Simulation summary

Task: estimate the RPBE result for a 2D sheet of SnSSe.
Answer: electron affinity 4.99 eV

Q: What does LAK give for a 2D sheet of SnGePCl (+2.25% biaxial strain in its plane)?
A: The electron affinity is 4.40 eV.